Simulation summary

Nb$_{2}$WTiO$_{8}$ (Pm), biaxially strained by +0.8% in the (001) plane by MACE-MPA-0 (machine-learned potential) => E$_{strain}$ 0.726 meV atom⁻¹, mean in-plane stress σ$_{∥}$ (positive = tensile) 1.234 GPa